Computed values

crystal	symmetry	case	functional	remark	direction-averaged hole mass m_h (harmonic mean) [m0]
Cu1 Lu5 S2 Se6	R3m, rhombohedral	-	r2SCAN	doubtful	1.021
O3 Pb1 Zr1	Pbam, orthorhombic	(001) in-plane biaxial strain of +2%	r2SCAN+rVV10	-	0.700